Calculated properties

[r2SCAN] monoclinic SrCa3Ag (Cm): Bader partial charge averaged over Sr sites = 1.02 e, Bader partial charge averaged over Ca sites = 0.61 e, Bader partial charge averaged over Ag sites = -2.82 e
[r²SCAN+rVV10] monoclinic Rb2SrSn2Te4 (C2/m): Bader partial charge averaged over Rb sites = 0.79 e, Bader partial charge averaged over Sr sites = 1.47 e, Bader partial charge averaged over Sn sites = 0.51 e, Bader partial charge averaged over Te sites = -1.01 e
[r2SCAN] orthorhombic HfTi3P (Pnma): Bader partial charge averaged over Hf sites = 0.67 e, Bader partial charge averaged over Ti sites = 0.51 e, Bader partial charge averaged over P sites = -2.19 e
[r2SCAN] tetragonal Sc2Rh5B2Sb (P4/mbm): Bader partial charge averaged over Sc sites = 1.67 e, Bader partial charge averaged over Rh sites = -0.65 e, Bader partial charge averaged over B sites = -0.18 e, Bader partial charge averaged over Sb sites = 0.29 e